CuKO [I4/mmm], in the unit cell of RbCuO by mBJ (remark: doubtful) => directional harmonic mean hole mass ⟨1/mh*⟩⁻¹ 2.004 m_0
In2NP [Pmc21] by PBEsol => volume per atom 19.9 Å³/atom
NbBiZn2N4 [Pm] by PBE => effective mass of electrons 0.63 m_0
HfZrSe4, sheet, +3% uniaxial strain along a shortest lattice vector by PBE => lowest q = 0 optical phonon frequency ν_opt (minus sign if imaginary) 49.39 1/cm
RbBr2Cl [P4/mmm], on the lattice of CsBr2Cl by PBEsol => average nearest-neighbour interatomic distance 2.746 Å, average nearest-neighbor distance at the 4-coordinate Rb site 3.391 Å
Mo2CB [R-3m] by r2SCAN => average DOS within approximately ±0.2 eV of the Fermi level 0.362 states/eV per atom, ⟨vF⟩ 4.209 10⁵ m/s
TiZr2HfO8 [I-4], +2% biaxial strain parallel to (001) by r2SCAN => volume per atom 11.3 Å³/atom
cubic zirconium oxysulfide, +2.25% equibiaxial strain in (001), other strain components zero by PBEsol => average nearest-neighbour interatomic distance 2.256 Å, shortest O–neighbor distance in the first coordination shell 2.097 Å, maximum distance from O to its first-shell neighbors 2.110 Å
Sm2AuAgSb4 [P-4m2] by PBEsol (remark: not the ground state) => density 9.383 g/cm³, average nearest-neighbour interatomic distance 2.996 Å, lattice parameter a 4.400 Å, cell parameter along the c axis 9.987 Å, average nearest-neighbor distance at the 12-coordinate Sm site 3.284 Å
GaBPSb [R3m] by r2SCAN => E_form -0.12 eV atom⁻¹
Si3CGe2 [P3m1], -1.5% biaxial strain in the (10-10) plane by vdW-DF => average DOS within approximately ±0.2 eV of the Fermi level 0.105 states/eV per atom
Ca4GeN4 [P21/c], -3% biaxial strain parallel to (010) by HSE06 => computed energy gap 2.53 eV